Computed values

alpha-cristobalite SiO2 (101) surface, single silanol coverage 4.9 /nm², reaction O-Co(acac)2* + H2O → O-Co(OH)(acac)* + Hacac (co-reactant's ligand exchange; following O-H* + Co(acac)3 → O-Co(acac)2* + Hacac; the grafted Co is bonded to one O and one OH of the surface), 1.63 nm² cell; HSE06-D3(BJ)//r²SCAN+rVV10 (remark: r2SCAN+rVV10 missed its lab check on barriers; a lower path may exist; a spin crossing wasn't calculated; a structure isn't fully relaxed); transition-state energy (relative to the separated reactants) 0.19 eV; overall barrier (largest rise from any state to a later one, desorption included) 2.24 eV